{"compound": "CH2CNH adsorbed on Al/Cu-terminated η2-CuAl(001) (axes b < c < a)", "method": "detailed balance with unit sticking on optB88-vdW//rev-vdW-DF2", "remark": "the same calculation in rev-vdW-DF2 missed its lab check on binding energies", "lg(k_des/s⁻¹) at T = 200 °C": -11.6, "lg(k_des/s⁻¹) at T = 300 °C": -6.4, "lg(k_des/s⁻¹) at T = 400 °C": -2.7}
{"compound": "reaction Si2H6* → 2 SiH3* on Si-terminated MnP-type RhSi(011) (axes b < a < c) precovered with 12.6 Si per nm²", "system": "supercell area of 1.58 nm²", "method": "optB88-vdW//rev-vdW-DF2", "remark": "the same calculation in rev-vdW-DF2 missed its lab check on clean surfaces' barriers; the search may have missed a lower arrangement of the layer; the clean surface was searched harder than the layer; it binds differently on the clean surface; the clean surface's value is doubtful", "change in apparent activation energy relative to the clean surface, both measured from the gas phase [eV]": 0.39}
{"compound": "amorphous indium gallium zinc oxide with an atomic ratio of In:Ga:Zn = 1:1:4", "system": "Zn atom (bonded to 4 O; 3.40 Å from the defect) at interstitial H (charge -1; as a hydroxyl; nearest metals Ga at 2.5 Å, Zn at 2.6 Å, Zn at 2.6 Å, Zn at 2.9 Å and Ga at 2.9 Å)", "method": "r2SCAN", "remark": "not checked against measurements; a learned potential made the glass; it may ionize in a larger cell; metals trap two of the electrons, and in HSE06 such forms are almost never as stable as charge +1; without the cell's charged background, about 0.2 eV higher per unit of positive charge; with the core hole its sign may differ", "initial-state ΔBE(Zn 1s) vs. the Zn mean in the defect-free film [eV]": -0.08, "Zn 1s binding energy shift in the initial-state approximation, relative to the same atom without the defect [eV]": -0.04}
{"compound": "adsorbed Mg2 cluster on otherwise adsorbate-free wurtzite ZnO(10-10)", "system": "lowest-energy 2D structure, lying flat", "method": "r2SCAN+rVV10", "shortest intracluster Mg–Mg distance [Å]": 3.39, "shortest bond length to surface O [Å]": 1.99, "cluster net spin magnetic moment from Hirshfeld analysis [μ_B]": 0.0, "cluster–substrate binding energy excluding the relaxation of the detached cluster (positive = bound) [eV]": 4.12}